First-principles data

DFT-r2SCAN run on KBiO(SO4) (P-1) finished: formation enthalpy = -1.7 eV/atom
r2SCAN+rVV10 run on La2InGe2 (P4/mbm), (310) surface finished: vacuum work function = 3.3 eV
DFT-r2SCAN run on TiGeSi (Cmcm) finished: magnetic moment = 0.0 μB per atom
r2SCAN+D4 run on AlGeS (R-3m) finished: calculated minimum vertical gap between the valence and conduction bands = 0.88 eV
r2SCAN+rVV10 run on LaAgSb2 (lanthanum silver antimonide) (P4/nmm), (102) face finished: vacuum work function = 3.9 eV
HSE06, as a correction to r2SCAN+rVV10 run on ordered AgIn0.5Ga0.5Te2(101) surface (I-4) finished: HSE06 ionization potential = 5.37 eV, depth of the HSE06 conduction band edge below the vacuum level at the most stable surface = 4.10 eV
r2SCAN+rVV10 run on ordered MoTe1.5Se0.5 (P-6m2) finished: formation enthalpy = -0.4 eV/atom
DFT-r2SCAN run on Ru2B (ruthenium boride) (P-6m2) finished: magnetic moment = 0.0 μB per atom
DFT-r2SCAN run on Cs8H3S (R-3m) finished: highest magnetic moment on any atom = 0.02 μB, magnetisation μ0M = 0.01 T, magnitude of the spin polarisation P at the Fermi energy = 4 %
DFT-r2SCAN run on NiTi2S4 (nickel titanium sulfide) (C2/m), (103) face finished: vacuum work function = 5.2 eV
r2SCAN+U run on Ca7Mn8BTe8O48 (P1) finished: bulk modulus K = 101 GPa
DFT-r2SCAN run on VW2ReO12 (vanadium tungsten rhenium oxide) (P-1) finished: volume per atom = 13 Å3/atom
DFT-r2SCAN run on Li-Sn compound LiSn3 (R-3m) finished: magnetic moment = 0.0 μB per atom
rev-vdW-DF2 run on RbZr3Te2 (rubidium zirconium telluride) (P4/nmm) finished: volume per atom = 35 Å3/atom
DFT-r2SCAN run on La3Y2Hf5N10 (lanthanum yttrium hafnium nitride) (R-3m) finished: volume per atom = 14 Å3/atom
DFT-HSE06 run on Au2SiO3 (P41) finished: magnetic moment = 0.0 μB per atom